First-principles data

Within PBE0-D3(BJ)/SMD//B3LYP-D4, In–As bond scission in In(OH)2(H2O)-AsH2, a molecular model of InAs, via acidic hydrolysis with H3O⁺ in water (1 explicit waters beyond the reactants, c(etchant) = 1 mol/L, hydrolysis) (remark: this method missed its lab check; the metal has fewer neighbors than in many solids, so may react far more easily than its film; the metal may hold too few waters; with so few waters the barrier may be far off; ωB97M-V's barriers on metals are below measured ones) is found to have a Gibbs free energy barrier at 25 °C (largest rise from the reactants or any preceding minimum) of 92.2 kJ/mol and a log10 of the Eyring rate constant per bond (s⁻¹) at 25 °C and 1 M etchant of -3.4. Within ωB97M-V/SMD//B3LYP-D4, the aqueous cleavage of the Zr-O bond of ZrF3-OSi(OH)3 (a cluster model of a silicate of Zr) by acid hydrolysis with H3O⁺ (1 M etchant, +3 explicit H2O, hydrolytic cleavage) (remark: this method missed its lab check; B3LYP-D4 and ωB97M-V disagree, so the saddle may be misplaced; the metal has fewer neighbors than in many solids, so may react far more easily than its film; the metal may hold too few waters; ωB97M-V's barriers on metals are below measured ones; forms with a further bridge, which can be much lower, were left out) is found to have a Gibbs free energy barrier at 25 °C (largest rise from the reactants or any preceding minimum) of 4.6 kJ/mol and a log10 of the Eyring rate constant per bond (s⁻¹) at 25 °C and 1 M etchant of 12.0. the breaking of the Si-N bond by F⁻(aq) in silicon nitride modeled as the cluster Si(NH2)2(OH)-NHSiH3 (associative pathway, 2 additional explicit waters, etchant concentration 1 mol/L) was studied in DLPNO-CCSD(T)/CBS//B3LYP-D4 plus ωB97M-V/SMD solvation (remark: this method missed its lab check; ωB97M-V's Si-N barriers are far below those from measured etch rates), where its Gibbs free energy barrier at 25 °C (largest rise from the reactants or any preceding minimum) equals 64.4 kJ/mol and its log10 of the Eyring rate constant per bond (s⁻¹) at 25 °C and 1 M etchant equals 1.5. Ge–O bond cleavage in Ge(SiH3)3-OH (a cluster model of SiGe) by HF2⁻ in aqueous solution (associative pathway, 3 additional explicit waters, etchant concentration 1 mol/L) was studied in ωB97M-V/SMD//B3LYP-D4 (remark: this method missed its lab check), where its Gibbs free energy barrier at 25 °C (largest rise from the reactants or any preceding minimum) equals 46.2 kJ/mol, its log10 of the Eyring rate constant per bond (s⁻¹) at 25 °C and 1 M etchant equals 4.7 and its log k_2 (Eyring, per bond, k_2 in M⁻¹ s⁻¹, 25 °C, infinite dilution) equals 4.7.